TaCoNiAl (R-3m), 2 + 2 superlattice; PBEsol+SOC; magnetic moment 0.12 μB/atom
CuHg2BSe4 (I-4); MACE-MPA-0+D3(BJ) (machine-learned potential); elastic tensor component C44 27.04 GPa; max. Γ phonon freq. (computed cell) 488.0 cm-1; Poisson's ratio (Voigt–Reuss–Hill average) 0.378; isotropic aggregate VP 3.472 km/s; speed of sound (shear waves, polycrystal) 1.540 km/s; elastic-constant Debye temperature TD 183.3 K